a free-standing (110) film of 6 cation layers cut from tetragonal (P42/nmc) HfO2, indexed on a 3.6 × 3.6 × 5.2 Å cell, with 2 × (O replaced by NH) on each face per 26 Å² cell
functional: r²SCAN+rVV10
remark: not checked against measurements; it may have no barrier to the lower form; sensitive to the arrangement of H; only metastable; the k-mesh can miss a band edge
ionisation energy (mean of both faces): 4.64 eV
electron affinity (mean of both faces): 1.85 eV
theoretical band gap (counting any surface states): 2.79 eV

free-standing (100) slab of tetragonal (P42/nmc) ZrO$_{2}$ with 5 cation layers, pristine surface, indexed using lattice parameters 3.6, 3.6 and 5.2 Å
functional: r²SCAN+rVV10
remark: not checked against measurements; the k-mesh can miss a band edge
ionisation energy (mean of both faces): 5.45 eV
electron affinity (mean of both faces): 1.86 eV
theoretical band gap (counting any surface states): 3.59 eV

free-standing Hf$_{0.5}$Zr$_{0.5}$O$_{2}$ slab (parent phase: polar orthorhombic Pca21, orientation: (101), cation layers: 8), 1 × (H⁺ attached to the negative side, Cl⁻ to the positive side) per 37 Å² cell, Hf and Zr occupying alternate planes, polar along c
functional: one-shot HSE06 on r²SCAN+rVV10 orbitals and geometries
remark: not checked against measurements; sensitive to the arrangement of H; the k-mesh can miss a band edge
ionisation energy (polarization's positive face): 8.03 eV
ionisation energy (polarization's negative face): 6.68 eV
electron affinity (polarization's positive face): 2.68 eV
electron affinity (polarization's negative face): 1.33 eV
theoretical band gap (counting any surface states): 5.35 eV